Simulation summary

PBEsol gives V on Si's site in CoSi2 [Fm-3m] (remark: not checked against measurements) an E_f − E_f,min for V sites, Co-rich limit bounded by zero native defect formation energy of 0.88 eV, an E_f − E_f,min for V sites, Si-rich limit bounded by zero native defect formation energy of 1.31 eV and a formation energy relative to the most stable V site, at the midpoint of the chemical potential range of 1.10 eV.